First-principles data

Crystal & Space group & Theory & Remark & top zone-centre optical mode [cm⁻¹] \\
\hline
Ir₃Rh & Pm3̄m, no. 221 & LDA & without LO-TO splitting & 220 \\
Nb₃B₄ & Immm, no. 71 & PET-OMat-S (machine-learned potential) & without LO-TO splitting & 731 \\